Calculated properties

Compound, Space group, Case, Theory, "Distance from the Pd atom to its nearest neighbour, N (charge -2) [Å]", Displacement of the Pd atom from the lattice site (charge -2) [Å], "Distance from the Pd atom to its nearest neighbour, N (charge -3) [Å]", Displacement of the Pd atom from the lattice site (charge -3) [Å], "Distance from the Pd atom to its nearest neighbour, N (charge -4) [Å]", Displacement of the Pd atom from the lattice site (charge -4) [Å]
Si2CN4 (silicon carbodiimide nitride), "Aea2, orthorhombic", Pd(Si), DFT-r2SCAN, 2.09, 0.59, 2.10, 0.86, 2.06, 0.65